First-principles data

* Mg3Sc4Ir in P4/mmm: PBEsol+SOC (remark: doubtful) highest spin moment of any atom 0.038 Bohr magnetons
* Li3CeBi2 in P-3m1, under biaxial strain of +0.75% in the (10-10) plane: PET-OMat-S (machine-learned potential) (remark: without LO-TO splitting) highest-frequency Γ mode without LO–TO splitting 343 1/cm
* LiFeF4 in Cmmm, +1.6% uniaxial strain along [100]: HSE06 calculated electronic band gap 4.61 eV
* Nb3Se2Te4 in P3m1, at 1 GPa: rVV10 (remark: without LO-TO splitting) highest-frequency Γ mode without LO–TO splitting 264 1/cm